Simulation summary

At the r²SCAN level, tetragonal P42/nmc HfO₂ with Sc substituting 12.5% of the cation sites and F substituting 6.25% of the anion sites (zero external stress, random alloy modelled by one Hf₂₈Sc₄O₆₀F₄ SQS) (remark: the same calculation in r2SCAN+rVV10 missed its lab check; the tetragonal cell is distorted, and is tetragonal only on average) shows a mean strain-clamped static permittivity, electronic plus ionic of 26.0, a lowest principal static dielectric constant at constant strain of 18.9, an intermediate principal value of the clamped static dielectric tensor of 28.0 and a largest principal static εr at constant strain of 31.2.
According to LDA, HfO₂:Er (6.25 cat%) in the monoclinic P21/c phase with compensating V_O on 1.56% of sites (on a (001) polar-phase template at 0% epitaxial strain, in its own energetically favored orientation, one Hf₃₀Er₂O₆₃ quasirandom configuration) (remark: not checked against measurements) has a mean strain-clamped static permittivity, electronic plus ionic of 17.0, an ε⊥ at constant strain (long axis ∥ film normal, twofold axis in the film plane) of 14.5, a tr(ε∞)/3 of 4.93, a lowest principal static dielectric constant at constant strain of 14.2, an intermediate principal value of the clamped static dielectric tensor of 18.0 and a largest principal static εr at constant strain of 18.8.
According to LDA, anatase-type TiO₂ with Ti-site co-doping by 1 Y and 1 Ta per 8 formula units (space group P1, lowest-energy configuration sampled, fully relaxed at zero pressure, a ≤ b in the parent anatase frame, single domain, strain held fixed, 0 K) (remark: the same calculation in r2SCAN+rVV10 missed its lab check; the cell is polar, so this may be a frozen ferroelectric's response) has a ⟨εs⟩ of 75.2, a static dielectric constant ε0 in the a direction of 49.2, a total (electronic + ionic) dielectric constant along b of 155 and a static εr along c of 21.7.
At the LDA level, tetragonal P42/nmc HfO₂ with V substituting 3.12% of the cation sites and N substituting 1.56% of the anion sites (zero external stress, random alloy modelled by one Hf₃₁VO₆₃N SQS) (remark: the same calculation in r2SCAN+rVV10 missed its lab check; the tetragonal cell is distorted, and is tetragonal only on average) shows a mean strain-clamped static permittivity, electronic plus ionic of 28.9, a lowest principal static dielectric constant at constant strain of 19.5, an intermediate principal value of the clamped static dielectric tensor of 31.7 and a largest principal static εr at constant strain of 35.5.
According to GGA-PBEsol, rutile TiO2 with 1 Al for Ti and 1 Cl for O in 16 formula units (lowest arrangement found, stress-free, space group Cm, the ideal rutile cell's axes a ≤ b, single domain at 0 K and fixed strain) (remark: the same calculation in r2SCAN+rVV10 missed its lab check; the rutile cell can't hold a distortion that may lower it; a very soft mode makes the permittivity uncertain along one axis; the cell is polar, so this may be a frozen ferroelectric's response; undoped rutile TiO2 comes out much too soft) has a ⟨εs⟩ of 232, a static dielectric constant ε0 in the a direction of 121, a total (electronic + ionic) dielectric constant along b of 121 and a static εr along c of 455.
At the HSE level, tetragonal P42/nmc ZrO₂ with Y substituting 3.12% of the cation sites and F substituting 1.56% of the anion sites (zero external stress, random alloy modelled by one Zr₃₁YO₆₃F SQS) (remark: the same calculation in r2SCAN+rVV10 missed its lab check) shows a mean strain-clamped static permittivity, electronic plus ionic of 54.0, a lowest principal static dielectric constant at constant strain of 18.6, an intermediate principal value of the clamped static dielectric tensor of 69.1 and a largest principal static εr at constant strain of 74.4.
At the r²SCAN level, Hf₀.₅Zr₀.₅O₂:Mg (6.25 cat%) in the monoclinic P21/c phase with compensating V_O on 3.12% of sites (on a (001) polar-phase template at -2% epitaxial strain, in its own energetically favored orientation, one Hf₁₅Zr₁₅Mg₂O₆₂ quasirandom configuration) (remark: not checked against measurements) shows a mean strain-clamped static permittivity, electronic plus ionic of 17.3, an ε⊥ at constant strain (long axis ∥ film normal, twofold axis in the film plane) of 15.5, a tr(ε∞)/3 of 4.58, a lowest principal static dielectric constant at constant strain of 15.2, an intermediate principal value of the clamped static dielectric tensor of 18.2 and a largest principal static εr at constant strain of 18.4.
At the GGA-PBEsol level, rutile TiO2 with 2 Sc for Ti and 1 O vacancy in 16 formula units (lowest arrangement found, stress-free, space group P1, the ideal rutile cell's axes a ≤ b, single domain at 0 K and fixed strain) (remark: the same calculation in r2SCAN+rVV10 missed its lab check; the rutile cell can't hold a distortion that may lower it; a very soft mode makes the permittivity uncertain along one axis; the cell is polar, so this may be a frozen ferroelectric's response; undoped rutile TiO2 comes out much too soft) shows a ⟨εs⟩ of 168, a static dielectric constant ε0 in the a direction of 75.0, a total (electronic + ionic) dielectric constant along b of 75.8 and a static εr along c of 354.
At the HSE level, tetragonal ZrO₂:La,Ta (P42/nmc, 3.12% La and 3.12% Ta relative to all cations) (zero external stress, random alloy modelled by one Zr₃₀LaTaO₆₄ SQS) (remark: the same calculation in r2SCAN+rVV10 missed its lab check) shows a mean strain-clamped static permittivity, electronic plus ionic of 60.7, a lowest principal static dielectric constant at constant strain of 19.3, an intermediate principal value of the clamped static dielectric tensor of 74.1 and a largest principal static εr at constant strain of 88.8.
According to GGA-PBEsol, polar Pca2₁ HfO₂ containing Sr on 3.12% of cation sites together with compensating O-site vacancies on 1.56% of O sites ((111) film, biaxial strain ε = +2%, one quasi-random cation arrangement in a Hf₃₁SrO₆₃ cell) (remark: not checked against measurements) has a mean strain-clamped static permittivity, electronic plus ionic of 24.9, a clamped out-of-plane dielectric constant of the film (static) of 23.3, a tr(ε∞)/3 of 5.06, a static k value along the long a-axis at fixed strain of 21.7, a static dielectric constant along b at fixed strain of 26.9 and a static dielectric constant along the polar c axis at fixed strain of 26.1.
According to r²SCAN+rVV10, polar Pca2₁ HfO₂ containing Ca on 6.25% of cation sites together with compensating O-site vacancies on 3.12% of O sites ((111) film, biaxial strain ε = -2%, one quasi-random cation arrangement in a Hf₃₀Ca₂O₆₂ cell) (remark: not checked against measurements) has a mean strain-clamped static permittivity, electronic plus ionic of 19.9, a clamped out-of-plane dielectric constant of the film (static) of 21.7, a tr(ε∞)/3 of 4.62, a static k value along the long a-axis at fixed strain of 17.9, a static dielectric constant along b at fixed strain of 20.1 and a static dielectric constant along the polar c axis at fixed strain of 21.7.
According to LDA, barium-doped tetragonal HfO₂ (space group P42/nmc) with Ba on 3.12% of its cation sites and compensating vacancies on 1.56% of its O sites (on a (111) polar-phase template at -3% epitaxial strain, in its own energetically favored orientation, one Hf₃₁BaO₆₃ quasirandom configuration) (remark: the same calculation in r2SCAN+rVV10 missed its lab check; the tetragonal cell is distorted, and is tetragonal only on average) has a mean strain-clamped static permittivity, electronic plus ionic of 24.9, a static κ normal to the film at fixed strain, fourfold axis about 55° off the film normal of 28.4, a lowest principal static dielectric constant at constant strain of 20.2, an intermediate principal value of the clamped static dielectric tensor of 25.7 and a largest principal static εr at constant strain of 28.8.
According to HSE, polar orthorhombic (Pca21) Hf0.5Zr0.5O2 with La on 6.25% of the cation sites, Ce on 3.12% of the cation sites and compensating vacancies on 1.56% of the O sites (stress-free, one quasi-random Zr15Hf14La2CeO63 cell) has a mean strain-clamped static permittivity, electronic plus ionic of 24.8, a static k value along the long a-axis at fixed strain of 21.2, a static dielectric constant along b at fixed strain of 26.1 and a static dielectric constant along the polar c axis at fixed strain of 27.0.
According to LDA, the polar o-phase of HfO₂ (Pca2₁) ((001) film, equibiaxial strain -2% (tensile positive)) (remark: not checked against measurements) has a mean strain-clamped static permittivity, electronic plus ionic of 19.8, a clamped out-of-plane dielectric constant of the film (static) of 20.2, a tr(ε∞)/3 of 5.17, a static k value along the long a-axis at fixed strain of 17.8, a static dielectric constant along b at fixed strain of 21.5 and a static dielectric constant along the polar c axis at fixed strain of 20.2.
According to GGA-PBEsol, anatase TiO₂:Zr (1 Zr_Ti per 8 f.u.) ((101) film at -2% biaxial strain, space group Cm, the ideal anatase cell's axes, single domain at 0 K and fixed strain) (remark: the same calculation in r2SCAN+rVV10 missed its lab check; the cell is polar, so this may be a frozen ferroelectric's response) has a ⟨εs⟩ of 47.7, a zero-frequency dielectric constant for E ⊥ film plane of 73.1, a static dielectric constant ε0 in the a direction of 69.7, a total (electronic + ionic) dielectric constant along b of 46.2 and a static εr along c of 27.1.
At the LDA level, magnesium-doped tetragonal ZrO₂ (space group P42/nmc) with Mg on 3.12% of its cation sites and compensating vacancies on 1.56% of its O sites (on a (111) polar-phase template at -1% epitaxial strain, in its own energetically favored orientation, one Zr₃₁MgO₆₃ quasirandom configuration) (remark: the same calculation in r2SCAN+rVV10 missed its lab check) shows a mean strain-clamped static permittivity, electronic plus ionic of 39.3, a static κ normal to the film at fixed strain, fourfold axis about 55° off the film normal of 44.6, a lowest principal static dielectric constant at constant strain of 21.1, an intermediate principal value of the clamped static dielectric tensor of 40.4 and a largest principal static εr at constant strain of 56.5.